DFT results

PET-OMat-S (machine-learned potential) predicts that tetragonal CaIr2SiGe (I4mm, #107) has a lowest q = 0 optical phonon frequency ν_opt (minus sign if imaginary) of 117.6 1/cm.